Calculations on cubic CuSn2 [Fm-3m] with DFT-PBEsol yield a bulk elastic modulus of 75 GPa.
Calculations on cubic Ta3Hg [Pm-3n] with DFT-HSE06 (remark: without LO-TO splitting) yield a highest phonon wavenumber at q = 0 (without LO–TO splitting) of 220 cm^-1.
With WC, we obtain for KAlSbH [R3m] (+2% biaxial strain in the (0001) plane) an E(ε) − E(0) of 5.219 meV/atom and an average in-plane stress (σxx + σyy)/2 (tensile > 0) of 1.581 GPa.
With PET-MAD-S 1.6 (machine-learned potential), we obtain for trigonal SrLaPd2P2 [P-3m1] a bulk elastic modulus of 75 GPa.
Calculations on orthorhombic BeZnS2 [Pmn2_1] with DFT-r2SCAN yield a calculated direct gap Eg,dir of 3.303 eV.
Calculations on hexagonal Fe3Pt3Sb2As [P-6] (in the Fe3Ni3Sb2As lattice) with PET-OMat-S (machine-learned potential) (remark: without LO-TO splitting) yield a highest phonon wavenumber at q = 0 (without LO–TO splitting) of 355 cm^-1.
With GFN1-xTB (tight binding), we obtain for Ti4C5 [I4/m] (on the lattice of Ti4O5) (remark: without LO-TO splitting) a highest phonon wavenumber at q = 0 (without LO–TO splitting) of 591 cm^-1.
With SevenNet-0+D3(BJ) (machine-learned potential), we obtain for monoclinic In4Al2AsPSb4 [C2] a mean atomic volume of 30.0 A^3/atom.
Calculations on chalcopyrite CdSiAs2 [I-42d] (+2% biaxial strain in the (100) plane, other dimensions held) with DFT-HSE06 yield a min. optical phonon freq. at Γ (imag. as negative) of 55.18 cm^-1.
With DFT-PBEsol, we obtain for Ca2HfSnO6 [C2/m] a bulk elastic modulus of 167 GPa.
With PET-OMat-S (machine-learned potential), we obtain for tetragonal LuNa2GaS4 [I-4] a mean atomic volume of 26.5 A^3/atom.
With DFT-HSE06, we obtain for rhombohedral InGa6P5As2 [R3m] (uniaxial [11-20] strain of -2.25%, laterally clamped) a calculated Eg of 1.21 eV.
With DFT-PBEsol, we obtain for trigonal CsZnSbBr6 [P312] an E_f of -1.09 eV per atom.
With PET-OMAD-S (machine-learned potential), we obtain for trigonal In6NP4As [P3m1] (remark: without LO-TO splitting) a highest phonon wavenumber at q = 0 (without LO–TO splitting) of 495 cm^-1.
Calculations on Rb4HI2Cl [Cmmm] with MACE-MPA-0 (machine-learned potential) yield a θD from the mean sound velocity of 126.5 K.
With DFT-r2SCAN, we obtain for cubic ordered MgS0.25Se0.75 [Pm-3m] (uniaxial strain ∥ [110]: +0.8%) an E(ε) − E(0) of 0.453 meV/atom and an applied uniaxial stress (σ > 0 for tension) of 0.947 GPa.